First-principles data

compound  symmetry  system  method  result
Ta2W2GeSi7  Cm  neutral Si vacancy (site 4 of 7), 36-atom cell, from the pure elements  PET-OMat-S (machine-learned potential)  defect formation energy 2.3 eV
Ti2PtNiSi2  Pmc21  -  GGA-PBE  lattice constant a 3.728 Å; lattice constant b 7.231 Å; lattice constant c 6.277 Å; density 7.962 g/cm³; mean distance to the nearest neighbour 2.434 Å; mean distance from Pt to its 12 nearest neighbours 2.718 Å
CsTe2O6  R-3m  -  r²SCAN  density of states within about 0.4 eV of the Fermi level 0.007 states/eV per atom
Ga3AlCdMgO8  R3m  -  GGA-PBEsol  volume 11 Å³/atom